Crystal	Space group	Case	Method	Result
MgSc₂S₃	Immm	spin-orbit: if heavy	phonons alone in r2SCAN, at 300 K	resistivity due to electron-phonon scattering at 300 K 39.49 μΩ·cm; electronic mean free path ℓ at T = 300 K from r²SCAN, with any spin–orbit coupling correction included 3.9 nm
FeCo₄Ni₇	P4/mmm	-	phonons alone in PBEsol, with the spins held in order, at 300 K	resistivity due to electron-phonon scattering at 300 K 2.04 μΩ·cm; phonon-limited electron MFP at 300 K 67.5 nm
Sc₄TiN₅	C2/m	spin-orbit: if heavy	phonons alone in r2SCAN, at 300 K	resistivity due to electron-phonon scattering at 300 K 18.54 μΩ·cm; electronic mean free path ℓ at T = 300 K from r²SCAN, with any spin–orbit coupling correction included 12.6 nm
Sc₃Cu₄Ge₄	Immm	spin-orbit: if heavy	phonons alone in r2SCAN, at 300 K	resistivity due to electron-phonon scattering at 300 K 19.78 μΩ·cm; electronic mean free path ℓ at T = 300 K from r²SCAN, with any spin–orbit coupling correction included 16.1 nm
TmSc₄Ag₅	P4/mmm	spin-orbit: if heavy	phonons alone in r2SCAN, at 300 K	resistivity due to electron-phonon scattering at 300 K 22.32 μΩ·cm; electronic mean free path ℓ at T = 300 K from r²SCAN, with any spin–orbit coupling correction included 5.2 nm
Ti₃W₂MoB₄	Amm2	spin-orbit: if heavy	the Boltzmann equation for a metal (on r2SCAN's electron-phonon coupling, with PBEsol's spin-orbit correction)	resistivity due to electron-phonon scattering at 300 K 12.94 μΩ·cm; lowest principal value of ρ_e-ph at 300 K from r2SCAN with any correction for spin-orbit interaction 8.76 μΩ·cm; maximum-to-minimum directional resistivity ratio from r2SCAN with any spin-orbit coupling correction 1.95; electronic mean free path ℓ at T = 300 K from r²SCAN, with any spin–orbit coupling correction included 14.9 nm; electron transport relaxation time τ_tr at 300 K (Drude model, r2SCAN, incl. any SOC correction) 24.8 fs; r2SCAN resistivity of a square wire of width 8 nm at 300 K, including any spin-orbit correction 24.9 μΩ·cm
ScZr₃N₄	Cmmm	spin-orbit: if heavy	phonons alone in r2SCAN, at 300 K	resistivity due to electron-phonon scattering at 300 K 16.58 μΩ·cm; electronic mean free path ℓ at T = 300 K from r²SCAN, with any spin–orbit coupling correction included 5.7 nm
NbV₂B₆	P6/mmm	spin-orbit: if heavy	phonons alone in r2SCAN, at 300 K	resistivity due to electron-phonon scattering at 300 K 10.61 μΩ·cm; electronic mean free path ℓ at T = 300 K from r²SCAN, with any spin–orbit coupling correction included 7.9 nm
Sc₄SbTe₃	P-3m1	spin-orbit: if heavy	the Boltzmann equation for a metal (on r2SCAN's electron-phonon coupling, with PBEsol's spin-orbit correction)	resistivity due to electron-phonon scattering at 300 K 44.85 μΩ·cm; lowest principal value of ρ_e-ph at 300 K from r2SCAN with any correction for spin-orbit interaction 37.01 μΩ·cm; maximum-to-minimum directional resistivity ratio from r2SCAN with any spin-orbit coupling correction 2.10; electronic mean free path ℓ at T = 300 K from r²SCAN, with any spin–orbit coupling correction included 5.9 nm; electron transport relaxation time τ_tr at 300 K (Drude model, r2SCAN, incl. any SOC correction) 14.2 fs; r2SCAN resistivity of a square wire of width 8 nm at 300 K, including any spin-orbit correction 54.0 μΩ·cm
MgHf3N4	I4/mmm	spin-orbit: if heavy	the Boltzmann equation for a metal (on r2SCAN's electron-phonon coupling, with PBEsol's spin-orbit correction)	resistivity due to electron-phonon scattering at 300 K 19.41 μΩ·cm; lowest principal value of ρ_e-ph at 300 K from r2SCAN with any correction for spin-orbit interaction 16.29 μΩ·cm; maximum-to-minimum directional resistivity ratio from r2SCAN with any spin-orbit coupling correction 1.93; electronic mean free path ℓ at T = 300 K from r²SCAN, with any spin–orbit coupling correction included 6.7 nm; electron transport relaxation time τ_tr at 300 K (Drude model, r2SCAN, incl. any SOC correction) 6.7 fs; r2SCAN resistivity of a square wire of width 8 nm at 300 K, including any spin-orbit correction 24.5 μΩ·cm
VWMnB₄	Imm2	-	phonons alone in PBEsol, with the spins held in order, at 300 K	resistivity due to electron-phonon scattering at 300 K 28.03 μΩ·cm; phonon-limited electron MFP at 300 K 5.3 nm
Nb₃AlC₂	P6₃/mmc	spin-orbit: if heavy	phonons alone in r2SCAN, at 300 K	resistivity due to electron-phonon scattering at 300 K 57.93 μΩ·cm; electronic mean free path ℓ at T = 300 K from r²SCAN, with any spin–orbit coupling correction included 6.3 nm
Nb2CuSi2	C2/m	spin-orbit: if heavy	phonons alone in r2SCAN, at 300 K	resistivity due to electron-phonon scattering at 300 K 40.61 μΩ·cm; electronic mean free path ℓ at T = 300 K from r²SCAN, with any spin–orbit coupling correction included 4.7 nm
Tc2Fe3Al3	Immm	-	phonons alone in PBEsol, with the spins held in order, at 300 K	resistivity due to electron-phonon scattering at 300 K 82.16 μΩ·cm
Ti3TcRh2	P-3m1	spin-orbit: if heavy	phonons alone in r2SCAN, at 300 K	resistivity due to electron-phonon scattering at 300 K 25.74 μΩ·cm; electronic mean free path ℓ at T = 300 K from r²SCAN, with any spin–orbit coupling correction included 6.6 nm
Ti₆ON₂	P4₂/mnm	spin-orbit: if heavy	phonons alone in r2SCAN, at 300 K	resistivity due to electron-phonon scattering at 300 K 34.07 μΩ·cm; electronic mean free path ℓ at T = 300 K from r²SCAN, with any spin–orbit coupling correction included 5.2 nm
ThAuAl₂	Cmcm	spin-orbit: if heavy	the Boltzmann equation for a metal (on r2SCAN's electron-phonon coupling, with PBEsol's spin-orbit correction)	resistivity due to electron-phonon scattering at 300 K 73.82 μΩ·cm; lowest principal value of ρ_e-ph at 300 K from r2SCAN with any correction for spin-orbit interaction 54.28 μΩ·cm; maximum-to-minimum directional resistivity ratio from r2SCAN with any spin-orbit coupling correction 1.79; electronic mean free path ℓ at T = 300 K from r²SCAN, with any spin–orbit coupling correction included 3.8 nm; electron transport relaxation time τ_tr at 300 K (Drude model, r2SCAN, incl. any SOC correction) 6.5 fs; r2SCAN resistivity of a square wire of width 8 nm at 300 K, including any spin-orbit correction 75.6 μΩ·cm
Nb2VC2	R-3m	spin-orbit: if heavy	phonons alone in r2SCAN, at 300 K	resistivity due to electron-phonon scattering at 300 K 18.08 μΩ·cm; electron λ_mfp(300 K) 7.5 nm
PrPd4Ag	P4/mmm	spin-orbit: if heavy	phonons alone in r2SCAN, at 300 K	resistivity due to electron-phonon scattering at 300 K 20.23 μΩ·cm; electronic mean free path ℓ at T = 300 K from r²SCAN, with any spin–orbit coupling correction included 12.5 nm
Sc₃IrAg₂	P-3m1	spin-orbit: if heavy	the Boltzmann equation for a metal (on r2SCAN's electron-phonon coupling, with PBEsol's spin-orbit correction)	resistivity due to electron-phonon scattering at 300 K 28.36 μΩ·cm; lowest principal value of ρ_e-ph at 300 K from r2SCAN with any correction for spin-orbit interaction 27.27 μΩ·cm; maximum-to-minimum directional resistivity ratio from r2SCAN with any spin-orbit coupling correction 1.13; electronic mean free path ℓ at T = 300 K from r²SCAN, with any spin–orbit coupling correction included 4.6 nm; electron transport relaxation time τ_tr at 300 K (Drude model, r2SCAN, incl. any SOC correction) 9.7 fs; r2SCAN resistivity of a square wire of width 8 nm at 300 K, including any spin-orbit correction 41.4 μΩ·cm
NdCdGa	P6₃mc	spin-orbit: if heavy	phonons alone in r2SCAN, at 300 K	resistivity due to electron-phonon scattering at 300 K 33.41 μΩ·cm; electronic mean free path ℓ at T = 300 K from r²SCAN, with any spin–orbit coupling correction included 28.6 nm
Fe₃AlH	Pm-3m	-	phonons alone in PBEsol, with the spins held in order, at 300 K	resistivity due to electron-phonon scattering at 300 K 30.23 μΩ·cm
Hf₃Ru₂	I4/mmm	spin-orbit: if heavy	the Boltzmann equation for a metal (on r2SCAN's electron-phonon coupling, with PBEsol's spin-orbit correction)	resistivity due to electron-phonon scattering at 300 K 18.85 μΩ·cm; lowest principal value of ρ_e-ph at 300 K from r2SCAN with any correction for spin-orbit interaction 13.44 μΩ·cm; maximum-to-minimum directional resistivity ratio from r2SCAN with any spin-orbit coupling correction 7.17; electronic mean free path ℓ at T = 300 K from r²SCAN, with any spin–orbit coupling correction included 11.0 nm; electron transport relaxation time τ_tr at 300 K (Drude model, r2SCAN, incl. any SOC correction) 20.8 fs; r2SCAN resistivity of a square wire of width 8 nm at 300 K, including any spin-orbit correction 26.0 μΩ·cm
BaPd2Zn2	I4/mmm	spin-orbit: if heavy	phonons alone in r2SCAN, at 300 K	resistivity due to electron-phonon scattering at 300 K 13.44 μΩ·cm; electronic mean free path ℓ at T = 300 K from r²SCAN, with any spin–orbit coupling correction included 13.8 nm